First-principles data

Compound & Space group & Case & Method & Surface energy γ [J/m^2] \\
\hline
monoclinic Bi$_{2}$InSe$_{4}$I & C2/m & (20-3) facet & r2SCAN+rVV10 & 0.3 \\